Calculated properties

Crystal & Case & Functional & Remark & Result \\
\hline
HfO$_{2}$ in the antipolar Pbca structure, dual-substituted on the cation sublattice with 3.12% Mg and 3.12% W & σ = 0, single SQS configuration, Hf$_{30}$MgWO$_{64}$ & HSE06 on r2SCAN+rVV10 geometries & not checked against measurements & calculated band gap (counting any defect levels) 3.89 eV \\
Tm-doped polar orthorhombic ZrO$_{2}$ (Pca2₁) with Tm on 6.25% of cation sites and charge-compensating vacancies on 1.56% of O sites & σ = 0, single SQS configuration, Zr$_{30}$Tm$_{2}$O$_{63}$ & r2SCAN+rVV10 & not checked against measurements; 4f levels left out & calculated band gap (counting any defect levels) 3.73 eV \\
planar-constrained hexagonal h-GaN with 37.5% of the cations replaced by Mg and 12.5% by W & σ = 0, single SQS configuration, Ga$_{24}$Mg$_{18}$W$_{6}$N$_{48}$ & r2SCAN & the same calculation in HSE06 missed its lab check; an electronic state is unsure & calculated band gap (counting any defect levels) 0.24 eV \\
Er-doped polar orthorhombic ZrO$_{2}$ (Pca2₁) with Er on 6.25% of cation sites and charge-compensating vacancies on 1.56% of O sites & ε = 0% (biaxial), (111) film, Zr$_{30}$Er$_{2}$O$_{63}$ SQS supercell, uniform P reversal, oxygen moving across the cation planes via a Pbcm structure & HSE06 on r2SCAN+rVV10 geometries & 4f levels left out & calculated band gap (at the transition state) 4.68 eV \\
polar orthorhombic (Pca21) ZrO2 with Al on 12.5% of the cation sites and compensating vacancies on 3.12% of the O sites, with the dopants clustered on neighbouring sites & stress-free, Zr28Al4O62 cell, lowest unconstrained path found for polarization reversal in 32 formula units & HSE06 on r2SCAN+rVV10 geometries & - & calculated band gap (at the transition state) 4.90 eV \\
antipolar orthorhombic (Pbca) ZrO2 with La on 6.25% of the cation sites and Nb on 6.25% of the cation sites & clamped to the polar phase's (001) plane at 0% biaxial strain, in its own lowest orientation, one quasi-random Zr28La2Nb2O64 cell & PBEsol & not checked against measurements & calculated band gap (counting any defect levels) 3.08 eV \\
P21/c monoclinic ZrO$_{2}$ in which Se occupies 6.25% of the anion sites & σ = 0, Zr$_{32}$O$_{60}$Se$_{4}$ supercell & HSE06 on r2SCAN+rVV10 geometries & not checked against measurements & calculated band gap (counting any defect levels) 2.72 eV \\
Ag-doped tetragonal (P42/nmc) Hf$_{0.5}$Zr$_{0.5}$O$_{2}$ with Ag on 6.25% of cation sites and compensating vacancies on 4.69% of O sites & σ = 0, single SQS configuration, Hf$_{15}$Zr$_{15}$Ag$_{2}$O$_{61}$ & LDA & not checked against measurements; the tetragonal cell is distorted, and is tetragonal only on average & calculated band gap (counting any defect levels) 2.90 eV \\
MoSe$_{2}$ (bottom)/H-MoSTe (top) bilayer with AbA CaC stacking and Te-Mo-S planes in ascending order & stacking listed bottom to top, anions in uppercase, layers strained to a common in-plane lattice constant & HSE06 on r2SCAN+rVV10 geometries & not checked against measurements & calculated band gap 0.98 eV \\
ZnO (wurtzite), Ce content 4.17% of cation sites, compensating cation vacancies 4.17% of cation sites & σ = 0, single SQS configuration, Zn$_{44}$Ce$_{2}$O$_{48}$ & r2SCAN+rVV10 & the same calculation in HSE06 missed its lab check & calculated band gap (counting any defect levels) 1.36 eV \\
antipolar orthorhombic (Pbca) Hf0.5Zr0.5O2 with Ho on 18.8% of the cation sites and compensating vacancies on 4.69% of the O sites & stress-free, one quasi-random Hf13Zr13Ho6O61 cell & LDA & not checked against measurements; the antipolar phase is strongly distorted; a more distorted form of the stress-free antipolar phase is lower; 4f levels left out & calculated band gap (counting any defect levels) 3.73 eV \\
Gd,F-codoped polar orthorhombic Hf$_{0.5}$Zr$_{0.5}$O$_{2}$ (Pca2₁) with Gd on 12.5% of cation sites and F on 6.25% of anion sites & σ = 0, single SQS configuration, Hf$_{14}$Zr$_{14}$Gd$_{4}$O$_{60}$F$_{4}$ & PBEsol & not checked against measurements; 4f levels left out & calculated band gap (counting any defect levels) 4.01 eV \\
planar-constrained hexagonal h-AlN with 16.7% of the cations replaced by Zn and 16.7% by Hf & +3% biaxial strain relative to the wurtzite phase's (0001) plane, one Al$_{32}$Zn$_{8}$Hf$_{8}$N$_{48}$ SQS cell & r2SCAN+rVV10 & the same calculation in HSE06 missed its lab check & calculated band gap (counting any defect levels) 1.10 eV \\
zinc blende GaN with Be on 8.33% of the cation sites and Ge on 8.33% of the cation sites & stress-free, one quasi-random Ga40Be4Ge4N48 cell & r2SCAN+rVV10 & the same calculation in HSE06 missed its lab check & calculated band gap (counting any defect levels) 2.24 eV \\
Sr-doped polar orthorhombic Hf$_{0.5}$Zr$_{0.5}$O$_{2}$ (Pca2₁) with Sr on 3.12% of cation sites and charge-compensating vacancies on 1.56% of O sites & +1% biaxially strained (001) film, disorder represented by a single Zr$_{16}$Hf$_{15}$SrO$_{63}$ SQS, concerted polarization flip, polar and spacer layers exchanging roles & HSE06 on r2SCAN+rVV10 geometries & - & calculated band gap (at the transition state) 5.06 eV \\
SnS$_{2}$ under HfSSe (S-Hf-Se from the bottom), AbC BaC-stacked bilayer & stacking listed bottom to top, anions in uppercase, layers strained to a common in-plane lattice constant & HSE06 on r2SCAN+rVV10 geometries & not checked against measurements & calculated band gap 1.33 eV \\
Zn-Zr co-doped wurtzite AlN with 8.33% Zn and 8.33% Zr on the cation sites & (0001)-oriented film at -3% biaxial strain, single Al$_{40}$Zn$_{4}$Zr$_{4}$N$_{48}$ special quasirandom structure, lowest unconstrained polarization-switching path found for 48 formula units & HSE06 on r2SCAN+rVV10 geometries & - & calculated band gap (at the transition state) 3.18 eV \\
Sr-doped polar orthorhombic ZrO$_{2}$ (Pca2₁) with Sr on 6.25% of cation sites and charge-compensating vacancies on 3.12% of O sites & ε = 0% (biaxial), (001) film, Zr$_{30}$Sr$_{2}$O$_{62}$ SQS supercell, uniform P reversal, oxygen moving across the cation planes via a Pbcm structure & HSE06 on r2SCAN+rVV10 geometries & - & calculated band gap (at the transition state) 4.85 eV \\
HfO$_{2}$ with the monoclinic P21/c structure and dual cation substitution by Y (6.25%) and Nb (6.25%) & Hf$_{28}$Y$_{2}$Nb$_{2}$O$_{64}$ SQS supercell, one configuration, matched to the polar phase's (001) plane at +2% biaxial strain, own lowest-energy orientation & LDA & not checked against measurements & calculated band gap (counting any defect levels) 3.02 eV \\
SnS$_{2}$ under PtSSe (S-Pt-Se from the bottom), AbC AcB-stacked bilayer & stacking listed bottom to top, anions in uppercase, layers strained to a common in-plane lattice constant & HSE06 on r2SCAN+rVV10 geometries & not checked against measurements & calculated band gap 1.84 eV \\
P21/c monoclinic Hf$_{0.5}$Zr$_{0.5}$O$_{2}$ in which S occupies 6.25% of the anion sites & σ = 0, single SQS configuration, Hf$_{16}$Zr$_{16}$O$_{60}$S$_{4}$ & HSE06 on r2SCAN+rVV10 geometries & not checked against measurements & calculated band gap (counting any defect levels) 3.43 eV \\
ZrO$_{2}$ with the monoclinic P21/c structure and dual cation substitution by Ba (3.12%) and W (3.12%) & σ = 0, single SQS configuration, Zr$_{30}$BaWO$_{64}$ & r2SCAN+rVV10 & not checked against measurements & calculated band gap (counting any defect levels) 2.51 eV \\
Gd-doped polar orthorhombic Hf$_{0.5}$Zr$_{0.5}$O$_{2}$ (Pca2₁) with Gd on 12.5% of cation sites and charge-compensating vacancies on 3.12% of O sites & ε = -2% (biaxial), (001) film, Hf$_{14}$Zr$_{14}$Gd$_{4}$O$_{62}$ SQS supercell, uniform P reversal, oxygen moving across the cation planes via a Pbcm structure & HSE06 on r2SCAN+rVV10 geometries & 4f levels left out & calculated band gap (at the transition state) 4.75 eV \\
bilayer of BiTeCl (Te-Bi-Cl from the bottom) in AbC BcA stacking & stacking sequence read from the bottom up, capital letters denote anions & rev-vdW-DF2 & not checked against measurements & calculated band gap 0.96 eV \\
Al-substituted ZnO in the zinc blende structure, 4.17% of cation sites, charge-balanced by empty cation sites (2.08% of cation sites) & σ = 0, single SQS configuration, Zn$_{45}$Al$_{2}$O$_{48}$ & r2SCAN & the same calculation in HSE06 missed its lab check & calculated band gap (counting any defect levels) 1.09 eV \\
Cr-doped polar orthorhombic Hf$_{0.5}$Zr$_{0.5}$O$_{2}$ (Pca2₁) with Cr on 12.5% of cation sites and charge-compensating vacancies on 3.12% of O sites & zero stress, single Hf$_{14}$Zr$_{14}$Cr$_{4}$O$_{62}$ SQS, lowest-energy unconstrained switching path found, 32 f.u. reversed & HSE06 on r2SCAN+rVV10 geometries & the saddle is unconfirmed & calculated band gap (at the transition state) 3.84 eV \\
wurtzite GaN with Li on 12.5% of the cation sites and Zr on 25% of the cation sites & stress-free, one quasi-random Ga30Zr12Li6N48 cell, lowest unconstrained path found for polarization reversal in 48 formula units & HSE06 on r2SCAN+rVV10 geometries & - & calculated band gap (at the transition state) 2.77 eV \\
Pca2₁ ZrO$_{2}$ & on a (011) polar-phase template at +2% epitaxial strain, each phase in its own minimum-energy orientation & r2SCAN+rVV10 & not checked against measurements & calculated band gap 4.35 eV \\
cation-codoped polar orthorhombic HfO$_{2}$ containing Sc (12.5% of cation sites) and W (6.25% of cation sites) & zero stress, single Hf$_{26}$Sc$_{4}$W$_{2}$O$_{64}$ SQS, lowest-energy unconstrained switching path found, 32 f.u. reversed & HSE06 on r2SCAN+rVV10 geometries & - & calculated band gap (at the transition state) 4.14 eV \\
vertically stacked bilayer of PtSSe over ZrS$_{2}$ (PtSSe ordered Se-Pt-S from below) in AbC BcA stacking & stacking listed bottom to top, anions in uppercase, layers strained to a common in-plane lattice constant & rev-vdW-DF2 & not checked against measurements & calculated band gap 0.43 eV \\
germanium and titanium co-doped o-Hf$_{0.5}$Zr$_{0.5}$O$_{2}$ (Pbcn), dopant contents 3.12% Ge and 3.12% Ti of cation sites & σ = 0, single SQS configuration, Hf$_{15}$Zr$_{15}$GeTiO$_{64}$ & PBEsol & not checked against measurements & calculated band gap (counting any defect levels) 3.55 eV \\
Mg-Hf co-doped wurtzite AlN with 16.7% Mg and 16.7% Hf on the cation sites & (0001)-oriented film at +1% epitaxial strain, biaxial, one Al$_{32}$Mg$_{8}$Hf$_{8}$N$_{48}$ special quasirandom structure, uniform switching through the hexagonal layered (h-BN-type) phase & HSE06 on r2SCAN+rVV10 geometries & - & calculated band gap (at the transition state) 1.94 eV \\